When monoclinic C3H5ClN2S (P2_1/c) is calculated with DFT-LDA (remark: doubtful: it includes the strain energy of another functional's geometry), the ΔE_f is -0.27 eV per atom. When Sr2TeSe2 (I4/mmm) (at 3 GPa) is calculated with vdW-DF-cx, the calculated bandgap is 0.66 eV. We ran HSE06 hybrid DFT on Mg2LaZnAs3 (P63/mmc) and found that its atomic volume is 24.7 Å³ per atom. We ran DFT (PBEsol) on tetragonal MnPd9W2 (P4/mmm) and found that its K_0 is 215 GPa. When Rb2LaYO4 (P2/m) is calculated with DFT (PBEsol), the ΔE_f is -2.74 eV per atom. We ran PBEsol+D3(BJ) on tetragonal Ca2NPSr (P4/mmm) and found that its ΔE_f is -1.11 eV per atom. We ran LDA (VWN) on Co5Pt6 (Immm) and found that its electronic density of states near the Fermi level (within about 0.4 eV) is 1.323 states/eV per atom, its electron spin polarization in an energy window around E_F is -43.76 % and its largest on-site spin moment is 1.913 μB. We ran rev-vdW-DF2 on CdO (Fm-3m) and found that its Debye temperature from elastic constants is 346.5 K. In the lab, it shows a Debye temperature of 255 K (NaCl structure, diffraction, neutral-atom scattering factors, X-ray Debye-Waller factors). When orthorhombic Co5Mn3 (Pmm2) is calculated with MACE-MPA-0 (machine-learned potential), the K_0 is 114 GPa. We ran DFT-LDA on cubic PbPtTi (F-43m) (lattice parameters set to HfPtPb values) and found that its VRH Poisson's ratio is 0.321, its aggregate compressional wave velocity V_P is 3.694 km/s, its transverse wave speed c_T in a polycrystalline solid is 1.895 km/s and its Debye temperature from elastic constants is 228.2 K. When SrMgAl3 (I-4m2) is calculated with HSE06 hybrid DFT, the atomic volume is 23.6 Å³ per atom. When HfWTi3C5 (R3m) (at 2 GPa) is calculated with MS0, the atomic volume is 10.5 Å³ per atom. We ran r2SCAN meta-GGA on orthorhombic CdCu2Se4Ti (Pmm2) and found that its energy relative to the I-42m ordering is 36.60 meV atom⁻¹. We ran WC on tetragonal CoGa5Lu (P4/mmm) and found that its electronic density of states near the Fermi level (within about 0.2 eV) is 0.278 states/eV per atom. When orthorhombic Br3I3K2S (Fmm2) is calculated with HSE06 hybrid DFT, the ΔE_f is -0.73 eV per atom. We ran r2SCAN meta-GGA on SnHg2ZnTe4 (P-4m2) and found that its ΔE_f is -0.19 eV per atom. When triclinic Ag2BaS3SeSi (P1) is calculated with DFT (PBEsol), the calculated smallest valence-to-conduction band gap at the same k-point is 0.877 eV. When cubic AuPdSn (F-43m) is calculated with DFT (PBEsol), the electronic density of states near the Fermi level (within about 0.2 eV) is 0.475 states/eV per atom, the mean Fermi speed is 9.287 10⁵ m/s, the C11 is 104.6 GPa, the C12 is 122.8 GPa and the C44 is -16.48 GPa. We ran r2SCAN meta-GGA on orthorhombic Nb3Si2Zr (Fmm2) (+2% (010) biaxial strain) and found that its electronic density of states near the Fermi level (within about 0.2 eV) is 0.650 states/eV per atom, its strain-induced change in total energy is 13.67 meV atom⁻¹ and its average in-plane stress (tensile positive) is 6.609 GPa. When tetragonal CuPd2Sn (P4/mmm) (pressurized to 6 GPa) is calculated with r2SCAN meta-GGA, the atomic volume is 14.8 Å³ per atom. When tetragonal Al3CuP2Te2 (P-4m2) is calculated with PBEsol+U+SOC (remark: without LO-TO splitting), the highest phonon wavenumber at q = 0 (without LO–TO splitting) is 416 cm^-1. When HfZrW2C2N2 (C2/m) (on the lattice of HfZrTi2C2N2) is calculated with r2SCAN meta-GGA, the electronic density of states near the Fermi level (within about 0.4 eV) is 0.400 states/eV per atom. We ran r2SCAN meta-GGA on tetragonal Nb12Ta2Ti (I4/m) (-1.5% [001] uniaxial strain) and found that its electronic density of states near the Fermi level (within about 0.4 eV) is 1.379 states/eV per atom, its strain-induced change in total energy is 1.844 meV atom⁻¹ and its uniaxial tensile stress (negative in compression) is -2.253 GPa. We ran LDA (VWN) on hexagonal Mn5Ru (P-62m) and found that its electronic density of states near the Fermi level (within about 0.2 eV) is 1.260 states/eV per atom.